Calculated properties

Within PET-MAD-S 1.6 (machine-learned potential), monoclinic ScIn2S4Br (C2/m, No. 12) (remark: without LO-TO splitting) is found to have a highest zone-center phonon of 316 cm-1.
cubic Fr2AgGaF6 (Fm-3m, No. 225) (-1.5% biaxial strain parallel to (111)) was studied in r²SCAN (remark: without LO-TO splitting), where its highest zone-center phonon equals 506 cm-1.
Within PET-OMAD-S (machine-learned potential), niggliite (PtSn) (+1.6% biaxial strain parallel to (11-20)) (remark: without LO-TO splitting) is found to have a highest zone-center phonon of 170 cm-1.
Fr3LuF6 (I4/m) was studied in PBEsol (remark: without LO-TO splitting), where its highest zone-center phonon equals 468 cm-1.
trigonal Sn2PtSe6 (P-31m, No. 162) (+0.75% biaxial strain parallel to (0001)) was studied in r2SCAN+rVV10 (remark: without LO-TO splitting), where its highest zone-center phonon equals 235 cm-1.
Within PBEsol, hexagonal close-packed Pb (starting from hexagonal close packing) (remark: without LO-TO splitting) is found to have a highest zone-center phonon of 73 cm-1.
beta-Be3N2 (-1.2% biaxial strain parallel to (0001)) was studied in PBEsol (remark: without LO-TO splitting), where its highest zone-center phonon equals 1101 cm-1.
trigonal BaIrRhO6 (P312, No. 149) (+0.5% axial strain in the [0001] direction) was studied in r²SCAN (remark: without LO-TO splitting), where its highest zone-center phonon equals 694 cm-1.
Within MACE-MPA-0 (machine-learned potential), TaNbSi3As (Cm) (on the lattice of TaNbAsP3) (remark: without LO-TO splitting) is found to have a highest zone-center phonon of 363 cm-1.
monoclinic Cd2HgSe3 (Cc, No. 9) (-0.75% biaxial strain parallel to (001)) was studied in PBEsol (remark: without LO-TO splitting), where its highest zone-center phonon equals 192 cm-1.
Within PBEsol, K2LuInO4 (P2/m) (remark: without LO-TO splitting) is found to have a highest zone-center phonon of 504 cm-1.
tetragonal CaMg2H6 (P4/mmm, No. 123) (cell parameters taken from SrMg2H6) was studied in vdW-DF-C09 (remark: without LO-TO splitting), where its highest zone-center phonon equals 1506 cm-1.